Simulation summary

diffusion of the pair of substitutional Cl and a vacancy on Al sites along the Σ3 (112)[1-10] symmetric tilt grain boundary in CsCl-type NiAl by r2SCAN (remark: not checked against measurements; the defect's lowest form includes an antisite, and might come apart) => segregation energy from the same defect in bulk NiAl (negative if bound) -1.16 eV